Calculated properties

Rb2KBiO3(221) surface (space group P2_13) was studied in r²SCAN, where its surface energy γ equals 0.32 J m-2. PdW18S35(10-12) surface (space group P3m1) was studied in r2SCAN+rVV10 (remark: may be polar), where its surface energy γ equals 1.05 J m-2.